DFT results

We ran LAK on r²SCAN geometries on InGaZnO4:S (R3m) at a doping concentration of 7.7×10²⁰ cm⁻³ (1.56% of O replaced) (Ga and Zn each in their own layers, supercell of neutral dopants, 3m dopant site with 1 Ga and 3 Zn nearest neighbors, lattice constants from undoped r2SCAN, SOC not included) (remark: not checked against measurements; another form is close in energy, and other methods may prefer it) and found that its doped-to-undoped conduction band velocity ratio at the filling level for one electron per dopant, corrected for supercell band folding is 1.01, its spectral weight of the unfolded conduction band at the hypothetical E_F for n = N_dopant is 98 %, its S character of the conduction band at the Fermi level corresponding to one electron per dopant is 1.0 % and its site-projected conduction-band weight (replaced atom, before doping, at the level reached with one electron per dopant) is 0.7 %.